Computed values

Pd3PtGe4 (#6) / rSCAN (remark: doubtful: it includes the strain energy of another functional's geometry) / E_form: -0.4 eV per atom
ordered InSe0.25S0.75 (#6) / MS-B86bl (remark: doubtful: it includes the strain energy of another functional's geometry) / E_form: -0.5 eV per atom